{"compound": "SiHCl3* → SiCl3* + H* on Si-terminated C54-TiSi2(111) with 13.2 F/nm² preadsorbed", "system": "1.36 nm² surface supercell", "method": "r²SCAN+rVV10//rev-vdW-DF2", "remark": "the same calculation in rev-vdW-DF2 missed its lab check on clean surfaces' barriers; the surface itself rearranges; the layer rearranges into a lower form than its reference; the barrier may be too high, as the path starts above the reactants' lowest state; counts from the reactant's rearranged layer; the top may be too high, as its layer is in a higher form than the reactant's; the search may have missed a lower arrangement of the layer; may include a further rebuilding of the surface; the layer is metastable", "ETS − EIS, with the adsorbed reactant as initial state [eV]": 2.37}
{"compound": "Ta2N", "space_group": "P-31m", "system": "C migration by the interstitial mechanism, at rest C takes a site of N and pushes that atom out", "method": "PBEsol on rescaled r²SCAN geometries", "remark": "not checked against measurements; the lowest interstitial has a host atom off its site, which may take a high barrier to reach; in the undisturbed crystal it would dissolve less, bind to vacancies more strongly and perhaps move faster; reaching this path from the most stable site may cost more", "energy barrier to diffusion parallel to the (001) plane uncorrected for zero-point vibrations [eV]": 3.30, "diffusion barrier in the (001) plane with r2SCAN zero-point correction [eV]": 3.26}
{"compound": "(101)-oriented α-cristobalite SiO2 with a single-silanol surface concentration of 4.9 × 10¹⁴ cm⁻²", "system": "O atom (in C9H17N2O3Zr; bonded to 2 O) of the adsorbed product of the step O-Zr(C5H5)(NMe2)2* + O3 → O-Zr(NMe2)2(C5H5O3)* (earlier: ZrCp(NMe2)3 binds at O-H and loses NMe2 as HNMe2), adsorption density 0.61 nm⁻²", "method": "r²SCAN+rVV10", "remark": "the product may have lower forms", "d_min(O–O) [Å]": 1.43, "longest O-O bond distance [Å]": 1.47, "height along the surface normal, measured from the adsorbate-free slab's topmost heavy atom [Å]": 1.3}
{"compound": "O/W(110) (2×1), θ = 0.5 ML, threefold-hollow adsorption", "system": "recoil ejection of WO from the surface, kick along the outward normal to the group WO as a whole with ligands that it shared with its neighbours, which has 10 W-W and 2 O-W bonds to the surface and whose W lies 1.20 Å below the highest atom, 1.13 nm² cell at 0 K", "method": "PBEsol on r²SCAN geometries", "remark": "the same calculation in r2SCAN missed its lab check on differences between elements' cohesive energies", "E_removal (neutral WO to infinite separation, unrelaxed) [eV]": 13.02}
{"compound": "reaction WOF4* + Si* → WOF3* + SiF* on Si-terminated tetragonal WSi2(112) precovered with 12.9 O per nm²", "system": "1.24 nm² surface supercell", "method": "rev-vdW-DF2", "remark": "this method missed its lab check on clean surfaces' barriers; the surface itself rearranges; it may split as it lands; the layer rearranges into a higher form than its reference, and a lower one may exist; the barrier may be too high, as the path starts above the reactants' lowest state; may include a further rebuilding of the surface", "activation energy Ea (reference: reactants adsorbed separately) [eV]": 2.65}
{"compound": "non-crystalline In-Zn oxide of metal composition In:Zn = 2:1", "system": "Zn atom (bonded to 4 O; 3.92 Å from the defect) at interstitial H (charge -1; as a hydroxyl; nearest metals Zn at 2.3 Å, Zn at 2.4 Å, Zn at 2.7 Å, In at 2.7 Å and In at 3.0 Å)", "method": "r2SCAN meta-GGA", "remark": "not checked against measurements; a learned potential made the glass; it may ionize in a larger cell; metals trap two of the electrons, and in HSE06 such forms are almost never as stable as charge +1; without the cell's charged background, about 0.2 eV higher per unit of positive charge; with the core hole its sign may differ", "initial-state Zn 1s core-level shift (CLS) from the mean Zn binding energy in the defect-free film [eV]": 0.14, "change in the atom's initial-state Zn 1s binding energy on introducing the defect [eV]": 0.06}
{"compound": "H/Si0.5Ge0.5(100)-p(2×2) (buckled dimers) at 9.8 H nm⁻², from the clean surface", "system": "surface unit cell of 1.23 nm²", "method": "RPBE//r²SCAN+rVV10", "remark": "a rebuilt layer, which a real surface needn't reach; one random arrangement of the alloy; r2SCAN+rVV10 missed its lab check on level shifts", "vacuum potential energy step change from the unmodified surface, relative to the deep-slab potential [eV]": -0.18}
{"compound": "hydroxylated monoclinic HfO2(-111) slab carrying 2.3 bridging and 2.3 terminal OH groups per square nanometer", "system": "band of the antisymmetric deformation of CH3 bonded to C (2 modes per cell) at the reacting site after the step O-H* + Ru(EtCp)(dmpd) → O-Ru(EtCp)* + Hdmpd (dmpd = 2,4-dimethylpentadienyl), 1.3 nm² supercell", "method": "rev-vdW-DF2", "remark": "such values missed their lab check in r2SCAN+rVV10; the product may have lower forms", "intensity-weighted mean harmonic frequency [cm⁻¹]": 1450}
{"compound": "lone V adatom on an octahedrally coordinated (1T) SnS2 monolayer", "method": "r²SCAN+rVV10", "remark": "may depend on the cell and k-mesh", "d_min(adatom–S) at the lowest-energy adsorption site [Å]": 2.30, "elevation above the unadsorbed surface's outermost atom at the energetically lowest site [Å]": 0.44, "Bader charge in the most favourable adsorption site [e]": 1.30, "size of the adatom's Hirshfeld spin moment at its lowest-energy binding site [Bohr magnetons]": 1.89}
{"compound": "NaCl-type AlN with 25% Zn and 8.33% Mo substitution on the cation sublattice", "system": "relaxed lattice parameters and positions (zero stress), one Al32Zn12Mo4N48 SQS, no configurational averaging", "method": "DFT-LDA", "remark": "not checked against measurements", "a-axis lattice constant [Å]": 4.113}
{"compound": "HfZrO4", "space_group": "Pc", "system": "La on Zr's site next to interstitial H, polar orthorhombic phase, Hf and Zr in alternate (001) planes, charge -1, spin 1/2, about C1 symmetry, nucleus: O with 2 Zr at 2.02 to 2.24 Å, 1 Hf at 2.09 Å and 1 H at 2.12 Å, 2.24 Å from the atom with the most spin", "method": "PBEsol on HSE06 geometries", "remark": "this charge is never the stable one", "¹⁷O isotropic hyperfine coupling constant [MHz]": -6.04, "electron–nuclear dipolar coupling constant T for ¹⁷O (A∥ = A_iso + 2T) [MHz]": -2.05, "¹⁷O quadrupole coupling constant [MHz]": 1.58, "Voronoi spin population of the atom [electrons]": 0.044}
{"compound": "elementary step CH3N(CH2)CH2* → CH2N(CH2)CH2* + H* on the Al/Cu-terminated η2-CuAl(001) surface, with cell axes ordered b < c < a", "method": "optB88-vdW//rev-vdW-DF2", "remark": "the same calculation in rev-vdW-DF2 missed its lab check", "ETS − EIS, with the adsorbed reactant as initial state [eV]": 1.39}
{"compound": "oxygen vacancy close to the interface between SiO2 and the polar faces of 4H-SiC (model 3)", "system": "depth 3.1 Å in a-SiO2 from interface 2 with the C face (000-1) of 4H-SiC, site with 2 Si neighbours", "method": "HSE06 hybrid DFT", "remark": "one site in one model", "total spin moment in charge state 0 [Bohr magnetons]": 0.00, "nearest Si–Si spacing across the vacancy for q = 0 [Å]": 2.35}
{"compound": "Ga dangling bond with N_3 back-bonding and an added O, near the SiO2/GaN interface on the polar faces", "system": "SiO2/GaN interface 1, gallium-polar (0001) orientation of the GaN, 0.7 Å into the GaN", "method": "HSE06 hybrid DFT", "remark": "one site in one model; the passivant also bonds to other atoms", "total spin moment in charge state -1 [Bohr magnetons]": 0.00, "O–Ga bond length, the shortest bond of the O atom, in charge state -1 [Å]": 1.926, "IAO partial charge on O (charge state -1) [e]": -0.76}
{"compound": "Al", "space_group": "Fm-3m", "system": "F-O pair (F off-centre on a vacant Al site and interstitial O), 108-site supercell, 3.21 Å apart, sharing no host neighbours, F beside 3 Al, O beside 3 Al", "method": "RPBE on rescaled r²SCAN geometries", "remark": "not checked against measurements; may include binding to the vacancy beside F; the interaction reaches far, so further shells and periodic images may matter", "E_bind (> 0 attractive, < 0 repulsive) [eV]": 0.225}
{"compound": "HfSiO4", "space_group": "#141", "system": "Y substitutional on Hf paired with H at an interstitial site, charge +1, spin 1/2, about C1 symmetry, nucleus: H with 1 O at 0.99 Å and 1 Y at 2.62 Å, part of the defect, 2.61 Å from the atom with the most spin", "method": "DD-PBE0 on HSE06 geometries", "A_iso(¹H) [MHz]": 0.08, "axial component b of the ¹H hyperfine tensor (with A∥ = a + 2b) [MHz]": 2.90, "Voronoi spin population of the atom [electrons]": 0.001}
{"compound": "reaction Ru(EtCp)(dmpd)* + O* → Ru(CH3C(CH2)CHC(CH2)CH2)(EtCp)* + OH* on Ru(10-15)", "system": "dmpd: 2,4-dimethylpentadienyl", "method": "r²SCAN+rVV10//rev-vdW-DF2", "remark": "the same calculation in rev-vdW-DF2 missed its lab check; the barrier may be far too high, as the path may not begin at the reactant's lowest pose", "activation energy Ea (reference: reactants adsorbed separately) [eV]": 1.79}
{"compound": "the first intermediate in the aqueous cleavage of the Si-N bond of Si(NH2)(OH)2-N(SiH3)2 (a cluster model of silicon nitride) by HF with H3PO4", "system": "3 further explicit waters, etchant at 1 mol/L, its parts already together, associative path; at this point: adduct", "method": "B3LYP-D4/C-PCM", "Si–N_LG distance (LG: leaving group) [Å]": 1.747, "Si-F bond length (entering group) [Å]": 1.773, "angle of the new bond relative to the bond to the leaving group [°]": 92}
{"compound": "single tin adatom at an A-type step, with its square microfacet, on Ag(111)", "method": "transition-state theory on RPBE with r²SCAN+rVV10's prefactor", "remark": "the same calculation in r2SCAN+rVV10 missed its lab check on barriers", "jump rate per path over the step edge to the lower terrace at 25 °C [s⁻¹]": 69000, "jump rate per path over the step edge to the lower terrace at 100 °C [s⁻¹]": 2e+06, "jump rate per path over the step edge to the lower terrace at 250 °C [s⁻¹]": 9.1e+07, "jump rate per path over the step edge to the lower terrace at 400 °C [s⁻¹]": 7.6e+08}
{"compound": "HCOO adsorbed on Mo(321) precovered with 2.4 (Cp) per nm²", "system": "1.67 nm² cell", "method": "RPBE//rev-vdW-DF2", "remark": "the same calculation in rev-vdW-DF2 missed its lab check on clean surfaces; the layer has a lower arrangement that the search missed", "formation energy referenced to gas-phase H2O, CH4 and H2 [eV]": 0.88}
{"compound": "Bi-doped Si3Ge (P-4m2, 1.56% of Ge sites substituted, 1.9×10²⁰ cm⁻³)", "system": "ordered alloy, neutral dopants in a periodic supercell, undoped r2SCAN lattice parameters, without SOC", "method": "LAK on r²SCAN geometries", "remark": "not checked against measurements; the sampled k-points may miss some valleys", "EF − E_CBM [eV]": 0.209}
{"compound": "H2O(ads) on Rh(100)", "method": "optB88-vdW//rev-vdW-DF2", "remark": "the same calculation in rev-vdW-DF2 missed its lab check on binding energies", "ΔG of adsorption at 200 °C and a pressure of 10 Pa, harmonic adsorbate model [eV]": 0.50, "ΔG of adsorption at 300 °C and a pressure of 10 Pa, harmonic adsorbate model [eV]": 0.70, "ΔG of adsorption at 400 °C and a pressure of 10 Pa, harmonic adsorbate model [eV]": 0.89}
{"compound": "tetragonal-phase ZrO2 (P42/nmc) with substitutional nitrogen on 3.12% of the anion sublattice and 1.56% of oxygen sites left empty as compensating vacancies", "system": "constrained to polar-phase (111) (ε_biaxial = 0%), own most stable orientation, Zr32O61N2 per cell", "method": "r2SCAN meta-GGA", "remark": "the same calculation in r2SCAN+rVV10 missed its lab check", "total energy difference with respect to the Pca2_1 ferroelectric film [meV per formula unit]": 16.5}
{"compound": "Al2O3/Al0.25Ga0.75N(0001) stack", "system": "O atom (bonded to 4 Al at 1.88 to 2.17 Å; 2.4 Å from the defect's centre; 3.2 Å into the amorphous Al2O3 from the interface at the N face (000-1) of Al0.25Ga0.75N) at an O vacancy (charge 0; 1.7 Å into the amorphous Al2O3 from the interface at the N face (000-1) of Al0.25Ga0.75N) in a stack", "method": "HSE06 ΔSCF", "remark": "atoms' shifts narrowly missed their lab check; one small model of the interface; the glass has partly ordered; atoms move off their sites; a bond of the stack has broken", "O 1s core-level shift (CLS) referenced to the same atom in the defect-free cell [eV]": 0.73}